Within a mean-field microkinetic model on r2SCAN+rVV10//rev-vdW-DF2 (worse than guessing on published processes), AB-type Ru-on-Ru(10-15) thermal ALD (A = Ru(acac)3, B = H2O) (doses: 10 Pa for 2 s then 100 Pa for 10 s, with 5 s purges, acac: acetylacetonate) (remark: this model missed its lab check; every site acts as a step edge in the model; the precursor already loosens a ligand as it lands; the model has no sink for the precursor's carbon, so any that stays limits growth; no growth of Ru; that may be false, as this functional puts deposition too far uphill; not yet steady) is found to have a net Ru loading per cycle at T = 100 °C of 0.14 atoms/nm².